First-principles data

According to r²SCAN hyperfine tensor, the negatively charged NV center with a back carbon atom in cubic SiC strained by (−0.8%, −0.8%, 0%) has an electron–nuclear dipolar coupling b for the ¹³C nucleus at C1 of 31.9 MHz.